formula; space group; functional; result
Zr3Pt4Si4; #71; PBE; magnetic moment per atom 0.00 μB per atom
ReTcTe4; #2; r²SCAN+rVV10; cell volume per atom 25.6 Å³ per atom